Pt5Cu(100) slab (C2/m), 11.6 Å slab / HSE / N(E) within ~0.2 eV of EF 0.738 states/eV per atom